epitaxial V film lattice-matched in plane to bare cubic TaN(100); RPBE (remark: the same calculation in r2SCAN+rVV10 missed its lab check on wetting; depends on the slab's thickness, as the crystal is unstable; a layer relaxed to another structure in this method; a soft, vacancy-free slab, unlike the real crystal); differential formation energy per atom of monolayer 1, unstrained bulk metal reference (wetting if negative): 0.56 eV; areal energy cost of depositing the first monolayer from the bulk metal (negative if favorable): 0.93 J m-2; −E_ads per atom for the first monolayer, relative to free atoms (positive = bound): 4.28 eV